DFT results

At the CCSD(T)//PBE0-D3(BJ) level, the gas-phase reaction SbH2(NHMe) → SbH2 + NHMe (remark: not checked against measurements) shows a BDE at 298 K of 229.9 kJ/mol.
At the r²SCAN + Landauer transport level, the asymmetric 33.6° grain boundary (-2 -13 5)/(-3 -3 2) (Σ33) in CsCl-type NiAl (remark: this method missed its lab check on pure metals' clean boundaries) shows a specific resistance of 0.911 fΩ m², a 1 − T̄ for electrons incident from the (-2 -13 5) grain (T̄ = mean transmission probability) of 47.3 %, a 1 − T̄ for electrons incident from the (-3 -3 2) grain (T̄ = mean transmission probability) of 50.0 % and a Landauer G/A of 0.5339 ×10¹⁵ S/m².
At the rev-vdW-DF2 level, an ordered monolayer of the phosphonic acid C12H11O3P (R-PO(OH)2 → RPO3H* + H*, R = biphenyl-4-yl, H* on a surface anion) on bare m-HfO2(001) surface (Γ = 3.79 molecules nm⁻², 2/cell) (remark: this kind of calculation missed its lab check; such tilts were far too large; includes a rearrangement of the surface) shows an average inclination of the tails to the substrate normal of 34.5 °.
According to r²SCAN+rVV10, the reaction HfI4 → HfI3* + I* on amorphous TiO2 surface with an OH density of 4.1 nm⁻² (in-plane cell area 1.46 nm²) (remark: one patch of a glass that a learned potential made; other bonds change too) has a r(Hf–O) for the bond formed, product structure of 2.05 Å and a r(I–Ti) for the bond formed, product structure of 2.66 Å.
According to HSE06, interstitial Pt in α-quartz SiO2 (P3221) (charge +1, spin 1/2, about C2 symmetry, nucleus: Pt with 2 O at 2.05 Å, part of the defect and with the most spin) (remark: transition-metal guests' couplings missed their lab check; much of the isotropic part may be the PAW potential's error; the orbital term is left out, and may be large) has an isotropic ¹⁹⁵Pt hyperfine coupling constant A_iso of 7421 MHz.
At the LAK on r²SCAN geometries level, an O atom (bonded to 1 In, 1 Ga and 1 Zn at 1.84 to 2.08 Å) in a-InGaZnO4 obtained at a quenching rate of 270 K ps⁻¹ (pristine structure from quench run 8) (remark: such values missed their lab check; a learned potential made the glass) shows a C_Q(¹⁷O) of 4.04 MHz.
According to rev-vdW-DF2, bond scission in adsorbed OC(O)C(O)O to give 2 CO2* on Cu(111) has a C···C distance in the TS, breaking bond of 2.03 Å, a ν_imag of the transition state (magnitude, slab frozen) of 440 cm-1, a transition-state net Bader charge of the adsorbate of -0.78 e and a ZPE correction to the forward barrier of -0.07 eV.
At the r²SCAN-D4//ωB97X-D3(BJ) level, the homogeneous gas reaction MoCl5 + CH3 → MoCl4 + CH3Cl (abstraction route) (remark: the same calculation in ωB97M-V missed its lab check on transition metals' reaction enthalpies) shows a H(products) − H(reactants) at 298 K of -133.0 kJ/mol.
According to DD-r²SCAN, an aluminum dopant on a gallium site in GaN (gallium(III) nitride) (most stable configuration of each charge state) (remark: not checked against measurements) has a defect relaxation volume for q = 0 of -1.9 Å³, a strain derivative of the formation energy in charge state 0 under tensile biaxial strain in the (001) plane of 34 meV/% and a strain derivative of the defect formation energy under uniaxial tension along [100], charge state 0 of 11 meV/%.
According to LDA, TiO2:Al (rutile, 2 Al_Ti + 1 V_O in 16 f.u.) (lowest arrangement found, (110) film strained 50% of the way to the lattice of IrO2, space group Cm, the ideal rutile cell's axes a ≤ b, single domain at 0 K and fixed strain) (remark: the same calculation in r2SCAN+rVV10 missed its lab check; the rutile cell can't hold a distortion that may lower it; for one orientation of the dopants; the cell is polar, so this may be a frozen ferroelectric's response; undoped rutile TiO2 comes out much too soft) has an out-of-plane ε_r between E = −1 and +1 MV/cm of 65.9, a P_ind normal to the film (E = 1 MV/cm, stiffer sense) of 5.63 μC/cm² and an out-of-plane energy storage density at 1 MV/cm (stiffer polarity) of 2.79 J/cm³.
According to r²SCAN on r²SCAN+rVV10 geometries, a (100)-cut slab of B1-MgO (Fm-3m) with 8 cationic layers and vacuum on both sides (both faces substituted, each with 2 × (NH instead of O) per 35 Å², 2×2 cell) (remark: not checked against measurements) has an E_surf (mean of both faces, relative to the crystal and free NH3 and H2O at 0 K) of 2.74 J m⁻², an energy relative to the bulk rock salt (Fm-3m) phase and free NH3 and H2O at 0 K of 374.2 meV per cation and a reaction energy relative to the bare film per O replaced by NH, with NH3 consumed and H2O released (negative if favorable) of 1.793 eV.
At the HSE06 on r²SCAN+rVV10 geometries level, zinc-blende-type GaN alloyed with Mg and Si at cation fractions of 12.5% and 12.5%, respectively (fully relaxed Ga36Mg6Si6N48 supercell, one special quasi-random structure) (remark: not checked against measurements) shows an energy relative to the wurtzite-type (B4) structure of -13.4 meV per formula unit.
At the rev-vdW-DF2 level, the coincidence interface of Al3Sc(111) with two sheets of graphene (coincidence lattice of 3:16 surface meshes, azimuthal rotation 30°, graphene strained by 1.8% and 1.8%) (remark: the same calculation in r2SCAN missed its lab check; an idealized interface) shows a work of adhesion of 0.33 J m⁻².
At the PW6B95-D3(BJ)//ωB97X-D3(BJ) level, the gas-phase abstraction Ti(N(CH3)2)4 + OH → Ti(CH3NCH2)(N(CH3)2)3 + H2O (remark: the same calculation in ωB97M-V missed its lab check on transition metals' reaction enthalpies) shows a H(products) − H(reactants) at 298 K of -129.3 kJ/mol.
According to HSE06-D3(BJ) on r²SCAN+rVV10 geometries, a bilayer of H-WSTe (S-W-Te from the bottom) on MoSe2 midway between AbA BaB and AbA CbC stacking (sites lettered from the bottom, anions in capitals, strained to a common lattice) (remark: not checked against measurements) has an electrostatic potential difference (vacuum above minus vacuum below) of 1488.8 mV.
At the r²SCAN on r²SCAN+rVV10 geometries level, a surface Co atom (bonded to 9 Co, and to O of the adsorbate; 0.1 Å above the adsorbate-free surface's top heavy atom; one of 4 alike) beside reacted H2O2 (split into 2 × OH (on Co)) on clean Co(0001) (adsorbed at a surface density of 1.19 × 10¹⁴ per cm²) (remark: other products may be lower) shows a ground-state Bader charge of Co of 0.20 e, a final-state Bader charge of Co, including the core-hole charge of 0.06 e, a ground-state spin moment localized on Co of 1.92 Bohr magnetons, a local spin moment m_s(Co) with the core hole present of 0.60 Bohr magnetons and a full span of initial-state Co 2p3/2 XPS shifts within the set of like atoms (highest − lowest) of 0.05 eV.